r2SCAN on r2SCAN+rVV10 geometries gives a surface Ru atom (bonded to 9 Ru, and to Cl of the adsorbate; level with the adsorbate-free surface's top heavy atom; one of 6 alike) beside reacted InCl3 (split into ClIn (on Ru) and 2 × Cl (on Ru)) on bare Ru(0001) (coverage 0.99 per nm²) (remark: other products may be lower) a ground-state QTAIM charge of Ru of 0.08 e, a Bader atomic charge q(Ru) in the core-hole final state, hole charge counted of -0.20 e and a range (max − min) of Ru 3d5/2 shifts over like atoms in the initial-state approximation of 0.06 eV.